Computed values

Q: What does r2SCAN+rVV10 give for a film of Fe(110) (Im3̄m) on BaF₂(110) (Fm3̄m) (remark: this method failed a lab check: work of separation)?
A: The ideal work of separation is 0.399 J/m^2.

Q: What does r2SCAN+rVV10 give for a film of TiIr₃(110) (Pm3̄m) on AlP(110) (F4̄3m) (remark: this method failed a lab check: work of separation)?
A: The ideal work of separation is 3.85 J/m^2.

Q: What does r2SCAN+rVV10 give for a film of RuAl(110) (Pm3̄m) on Fe(110) (Im3̄m), coincidence cell 2?
A: The ideal work of separation is 4.76 J/m^2, the shortest nearest-neighbor distance across the interface is 2.37 Å and the work function of RuAl minus that of Fe is -0.206 eV.

Q: What does r2SCAN+rVV10 give for a film of TaC(100) (Fm3̄m) on MoSi₂(001) (I4/mmm)?
A: The ideal work of separation is 3.61 J/m^2, the shortest nearest-neighbor distance across the interface is 1.88 Å and the work function of TaC minus that of MoSi₂ is -0.896 eV.

Q: What does r2SCAN+rVV10 give for a film of KMgF₃(100) (Pm3̄m) on Cu₂WS₄(001) (I4̄2m)?
A: The ideal work of separation is 0.295 J/m^2, the shortest nearest-neighbor distance across the interface is 2.92 Å and the interface dipole barrier is 0.471 eV.

Q: What does r2SCAN+rVV10 give for I41/amd HfSiO4(110) on P21/c ZrO2(110)?
A: The ideal work of separation is 1.19 J/m^2, the shortest nearest-neighbor distance across the interface is 1.91 Å and the interface dipole barrier is 1.43 eV.

Task: estimate the r2SCAN+rVV10 result for P-3m1 MgCl2(0001) on F-43m AlSb(100), fit 2.
Answer: ideal work of separation 0.166 J/m^2, shortest nearest-neighbor distance across the interface 3.74 Å and interface dipole barrier -0.272 eV

Q: What does r2SCAN+rVV10 give for a film of AlP(110) (F4̄3m) on AlGaN₂(100) (Pmc2₁) [wurtzite (11-20)]?
A: The ideal work of separation is 1.61 J/m^2, the shortest nearest-neighbor distance across the interface is 1.78 Å and the interface dipole barrier is 0.328 eV.

Task: estimate the r2SCAN+rVV10 result for a film of ZrO₂(210) (Pca2₁) on GaN(112̄0) (P6₃mc).
Answer: ideal work of separation 1.59 J/m^2, shortest nearest-neighbor distance across the interface 1.91 Å and interface dipole barrier -0.517 eV

Task: estimate the r2SCAN+rVV10 result for a film of WN(101̄0) (P6̄m2) on Pt₂Si(101) (I4/mmm).
Answer: ideal work of separation 1.34 J/m^2, shortest nearest-neighbor distance across the interface 2.13 Å and work function of WN minus that of Pt₂Si 0.125 eV

Q: What does r2SCAN+rVV10 give for Fm-3m RbF(100) on Cmme Pb2OClF(010)?
A: The ideal work of separation is 0.138 J/m^2, the shortest nearest-neighbor distance across the interface is 3.25 Å and the interface dipole barrier is -0.601 eV.

Task: estimate the r2SCAN+rVV10 result for a film of CaI₂(0001) (P3̄m1) on BaMg₂P₂(0001) (P3̄m1).
Answer: ideal work of separation 0.259 J/m^2, shortest nearest-neighbor distance across the interface 3.21 Å and interface dipole barrier -0.703 eV

Task: estimate the r2SCAN+rVV10 result for a film of RbF(100) (Fm3̄m) on BaSnO₃(100) (Pm3̄m).
Answer: ideal work of separation 1.82 J/m^2, shortest nearest-neighbor distance across the interface 2.12 Å and interface dipole barrier -2.14 eV

Q: What does r2SCAN+rVV10 give for bilayer As₂S₃ (space group 2)?
A: The W_sep is 0.257 J/m^2, the shear stiffness is 8.76 GPa/nm and the spacing between the closest atomic planes of the two layers is 2.41 Å.

Task: estimate the r2SCAN+rVV10 result for a film of PtCoO₂(0001) (R3̄m) on Al₂O₃(0001) (R3̄c) (remark: this method failed a lab check: work of separation).
Answer: ideal work of separation 2.26 J/m^2

Q: What does r2SCAN+rVV10 give for a film of TiN(100) (Fm3̄m) on SnO₂(110) (P4₂/mnm) (remark: this method failed a lab check: work of separation)?
A: The ideal work of separation is 1.84 J/m^2.